Task: estimate the r2SCAN meta-GGA result for Ca2Rh5Ga2Si (P4/mbm, No. 127).
Answer: nearest-neighbour Rh–Ga distance 2.44 Å, nearest-neighbour Rh–Si distance 2.54 Å and nearest-neighbour Ca–Ga distance 2.83 Å

Task: estimate the r2SCAN meta-GGA result for Ti2AuZn2 (P4/mbm, No. 127).
Answer: smallest zinc–zinc separation d_min 2.44 Å, nearest-neighbour Au–Zn distance 2.59 Å and nearest-neighbour Ti–Zn distance 2.61 Å

Q: What does r2SCAN meta-GGA give for Sr2YbReO6 (Fm-3m, No. 225)?
A: The nearest-neighbour Re–O distance is 1.93 Å, the nearest-neighbour Yb–O distance is 2.17 Å and the nearest-neighbour Sr–O distance is 2.91 Å.

Q: What does r2SCAN meta-GGA give for YRu2Zn2B (P4/mmm)?
A: The nearest-neighbour Ru–B distance is 2.09 Å, the smallest zinc–zinc separation d_min is 2.42 Å and the nearest-neighbour Y–B distance is 2.65 Å.

Task: estimate the r2SCAN meta-GGA result for Cu4AgAu7 (P-1, No. 2).
Answer: nearest-neighbour Cu–Au distance 2.63 Å and nearest-neighbour Ag–Au distance 2.79 Å

Q: What does r2SCAN meta-GGA give for Co2ZnGa (P4/mmm, No. 123)?
A: The nearest-neighbour Co–Ga distance is 2.47 Å and the nearest-neighbour Co–Zn distance is 2.50 Å.

Q: What does r2SCAN meta-GGA give for Ac3NpO7 (Cmcm, No. 63)?
A: The nearest-neighbour Np–O distance is 2.12 Å and the nearest-neighbour Ac–O distance is 2.43 Å.

Q: What does r2SCAN meta-GGA give for In2(HPO3)3 (P63/m)?
A: The nearest-neighbour H–P distance is 1.40 Å, the nearest-neighbour P–O distance is 1.51 Å and the nearest-neighbour In–O distance is 2.08 Å.